Calculated properties

Q: What does r2SCAN + SOC give for p-type transport in MgZn₂As₂ (space group P-3m1) (remark: The undoped crystal's own electrons and holes change the coefficient by 10 μV/K or more up to 10¹⁹ per cm³ at 600 K and up to 10²⁰ at 900 K, and the second set's often at heavier doping and lower temperature too. Those values, of which some even have their sign reversed, hang on the gap, and on giving electrons and holes the same relaxation time. r2SCAN usually makes a gap too narrow. HSE06 gives these bands a gap of 0.58 eV)?
A: The S (300 K, doping 1e+18 cm⁻³) is 467 μV/K, the S (300 K, doping 1e+19 cm⁻³) is 281 μV/K, the S (300 K, doping 1e+20 cm⁻³) is 124 μV/K and the S (300 K, doping 1e+21 cm⁻³) is 44 μV/K.

Task: estimate the DFT (r2SCAN) result for Ba₂B₂O₅ (space group P2₁/c).
Answer: wavenumber of the most intense infrared band 1363 cm⁻¹, band strength A of the most intense IR absorption 1999 km/mol, total IR intensity 6957 km/mol and highest polar longitudinal optical phonon frequency 1471 cm⁻¹

Task: estimate the HSE06 + SOC result for n-type conduction in CsLiSO₃·2H₂O (space group Cm).
Answer: S (300 K, doping 1e+18 cm⁻³) -572 μV/K, S (300 K, doping 1e+19 cm⁻³) -375 μV/K, S (300 K, doping 1e+20 cm⁻³) -184 μV/K and S (300 K, doping 1e+21 cm⁻³) -55 μV/K

Q: What does DFT (r2SCAN) give for BaPd2O3 (space group I41/amd)?
A: The single-axis rms displacement u_rms (Ba, 0 K) is 0.041 Å, the single-axis rms displacement u_rms (Pd, 0 K) is 0.034 Å and the single-axis rms displacement u_rms (O, 0 K) is 0.060 Å.

Q: What does r2SCAN + SOC give for n-type conduction in β-Li₂BeSiO₄?
A: The S (900 K, doping 1e+18 cm⁻³) is -564 μV/K, the S (900 K, doping 1e+19 cm⁻³) is -367 μV/K and the S (900 K, doping 1e+20 cm⁻³) is -181 μV/K.

Task: estimate the DFT (r2SCAN) result for CdAl4As4Se (space group R3m).
Answer: ε∞ 7.94, ε0 − ε∞ 2.38, refractive index 2.82, optical birefringence 0.049, normal-incidence reflectivity from ε∞ 0.227 and electronic polarizability 39.7 Å³ per formula unit

Task: estimate the HSE06 + SOC result for holes in Y2GeO4(CO3) (space group P-1) (remark: The holes are so heavy that they may hop rather than move in bands, which the calculation assumes).
Answer: maximum S²σ/τ at room temperature 7.9 ×10¹⁰ W/(m K² s), maximum S²σ/τ at 600 K 6.6 ×10¹⁰ W/(m K² s) and maximum S²σ/τ at 900 K 5.6 ×10¹⁰ W/(m K² s)

Task: estimate the DFT (r2SCAN) result for L21 Ru₂TiSi (remark: may be too low, without LO-TO splitting).
Answer: maximum phonon wavenumber 444 cm⁻¹

Q: What does hybrid DFT (HSE06) give for Ag₂MgTiSe₄ (space group I-4)?
A: The ε∞ is 6.64, the refractive index is 2.58, the optical birefringence is 0.078, the normal-incidence reflectivity from ε∞ is 0.194 and the electronic polarizability is 32.0 Å³ per formula unit.

Q: What does DFT (r2SCAN) give for GePN₃ (space group P2₁)?
A: The average vibrational frequency of the germanium atoms is 283 cm⁻¹, the average vibrational frequency of the phosphorus atoms is 578 cm⁻¹ and the average vibrational frequency of the nitrogen atoms is 647 cm⁻¹.

Task: estimate the DFT (r2SCAN) result for LiGaSi₂O₆ clinopyroxene (space group C2/c).
Answer: ε(0) 8.8

Q: What does DFT (r2SCAN) give for La₃CoAlS₇ (space group P6₃)?
A: The single-axis rms displacement u_rms (La, 298 K) is 0.094 Å, the single-axis rms displacement u_rms (Co, 298 K) is 0.111 Å, the single-axis rms displacement u_rms (Al, 298 K) is 0.092 Å and the single-axis rms displacement u_rms (S, 298 K) is 0.097 Å.

Task: estimate the HSE06 + SOC result for n-type conduction in Cd₃Te₂S (space group P3m1).
Answer: S (900 K, doping 1e+18 cm⁻³) -364 μV/K, S (900 K, doping 1e+19 cm⁻³) -201 μV/K and S (900 K, doping 1e+20 cm⁻³) -74 μV/K

Task: estimate the r2SCAN + SOC result for n-type conduction in CdBeS₂ (space group I-42d).
Answer: maximum S²σ/τ at room temperature 2.1 ×10¹⁰ W/(m K² s), maximum S²σ/τ at 600 K 5.8 ×10¹⁰ W/(m K² s) and maximum S²σ/τ at 900 K 13 ×10¹⁰ W/(m K² s)

Q: What does DFT (r2SCAN) give for YBiMg₂O₆ (space group R3) (calculated at 600 K)?
A: The phononic part of the thermal conductivity is 3.7 W/mK, the monoisotopic lattice thermal conductivity is 3.7 W/mK, the lattice contribution to the thermal conductivity with 100 nm grains is 2.8 W/mK, the lattice component of thermal diffusivity is 1.2 mm²/s, the isochoric heat capacity per unit volume is 3.17 MJ/(m³ K) and the specific-heat-weighted anharmonic phonon linewidth in percent of frequency is 3.5.

Q: What does DFT (r2SCAN) give for ZrTiO4 (space group P2/c)?
A: The explicit (electron-phonon) part of the temperature derivative of the energy gap at room temperature is -0.45 meV/K, the fixed-lattice el-ph contribution to ΔEg(ZPR) is -484 meV and the vibrational correction to the static bandgap at room temperature without lattice expansion is -542 meV.

Task: estimate the r2SCAN + SOC result for p-type transport in Sb₃AsS₆ (space group Pmc2₁) (remark: The undoped crystal's own electrons and holes change the coefficient by 10 μV/K or more up to 10¹⁸ per cm³ at 900 K, and the second set's often at heavier doping and lower temperature too. Those values hang on the gap, and on giving electrons and holes the same relaxation time. r2SCAN usually makes a gap too narrow. HSE06 gives these bands a gap of 1.42 eV).
Answer: S (300 K, doping 1e+18 cm⁻³) 631 μV/K, S (300 K, doping 1e+19 cm⁻³) 433 μV/K, S (300 K, doping 1e+20 cm⁻³) 237 μV/K and S (300 K, doping 1e+21 cm⁻³) 55 μV/K

Task: estimate the DFT (r2SCAN) result for Y2ZrS5 (space group Pnma) (at 600 K).
Answer: frequency at 50% cumulative lattice thermal conductivity for 100 nm grains 61 cm⁻¹ and frequency at 90% cumulative lattice thermal conductivity for 100 nm grains 162 cm⁻¹

Q: What does r2SCAN + SOC give for p-type transport in SrHI (space group P4/nmm)?
A: The S (300 K, doping 1e+18 cm⁻³) is 461 μV/K, the S (300 K, doping 1e+19 cm⁻³) is 267 μV/K, the S (300 K, doping 1e+20 cm⁻³) is 104 μV/K and the S (300 K, doping 1e+21 cm⁻³) is 33 μV/K.

Task: estimate the DFT (r2SCAN) result for BeCN₂ (space group I-4m2).
Answer: average vibrational frequency of the beryllium atoms 593 cm⁻¹, average vibrational frequency of the carbon atoms 904 cm⁻¹ and average vibrational frequency of the nitrogen atoms 659 cm⁻¹

Task: estimate the r2SCAN+rVV10 result for antiperovskite Sr₃GeO (space group Pnma).
Answer: average vibrational frequency of the strontium atoms 116 cm⁻¹, average vibrational frequency of the germanium atoms 112 cm⁻¹ and average vibrational frequency of the oxygen atoms 306 cm⁻¹

Q: What does DFT (r2SCAN) give for Ca₄As₂S (space group I-42d)?
A: The ε(0) is 19.4.

Q: What does HSE06 + SOC give for AgCuGa₂O₄ (space group P-6m2)?
A: The S (undoped, 900 K) is -567 μV/K.

Q: What does r2SCAN + SOC give for n-type conduction in Mg₆SeS₅ (space group C2/m)?
A: The S (600 K, doping 1e+18 cm⁻³) is -546 μV/K, the S (600 K, doping 1e+19 cm⁻³) is -350 μV/K, the S (600 K, doping 1e+20 cm⁻³) is -166 μV/K and the S (600 K, doping 1e+21 cm⁻³) is -49 μV/K.